NaH3As2O7 (C2/m) / r²SCAN / mean Bader basin volume (Na): 8.4 Å³ / mean Bader basin volume (H): 1.8 Å³ / mean Bader basin volume (As): 6.8 Å³ / mean Bader basin volume (O): 16.6 Å³
moëloite (Pb6Sb6S17) / r²SCAN / mean Bader basin volume (Pb): 23.9 Å³ / mean Bader basin volume (Sb): 23.3 Å³ / mean Bader basin volume (S): 26.6 Å³